First-principles data

KMg₄Sb₃ (R-3m, No. 166)
functional: r2SCAN+rVV10
magnetic moment: 0.00 Bohr magnetons per atom

Mn₂TiTcO₆ (R3, No. 146)
functional: r2SCAN
magnetic moment: 0.70 Bohr magnetons per atom

Rb₂PtI₆ (Fm-3m, No. 225)
functional: r2SCAN
density: 5.09 g/cc
E_hull (compound itself excluded from the hull): -51 meV atom⁻¹
cohesive energy: 2.56 eV per atom

YbI₂ (Cmce, No. 64)
functional: PBE
magnetic moment: 0.00 Bohr magnetons per atom

Th₃PaO₈ (R-3m, No. 166)
functional: HSE06
calculated energy gap: 2.03 eV

Y₂GaGe₂ (Immm, No. 71)
functional: r2SCAN
heat of formation: -0.80 eV per atom

Ni₃Cr₂O₆ (C2/m, No. 12), element: Cr
functional: PBEsol+U+V
average linear-response Hubbard U: 6.31 eV
mean extended Hubbard parameter V for metal–ligand pairs (linear response): 0.92 eV
PBEsol+U+V d-orbital weight at the VBM: 19 %

RbCo₂F₆ (P4/nmm, No. 129)
functional: r2SCAN+U
largest site-resolved magnetic moment: 3.07 μ_B
μ_0M: 0.09 T
FM stabilisation energy against the most favourable competing order: -85 meV per magnetic atom

Sr₈Mn₂As₂O₇ (R-3m, No. 166)
functional: r2SCAN
magnetic moment: 0.00 Bohr magnetons per atom

half-Heusler LiCdP (F-43m, No. 216)
functional: r2SCAN
calculated minimum direct band gap: 1.11 eV
observed: band gap = 1.3 eV (half-Heusler)

MnTe (P4/nmm, No. 129)
functional: r2SCAN+rVV10
bulk modulus B_0: 19 GPa
observed: MnTe (P63/mmc): bulk modulus = 54 GPa

cubic CsGeCl3 (Pm-3m), start: HSE06
functional: GW (G₀W₀@HSE06)
calculated energy gap: 1.90 eV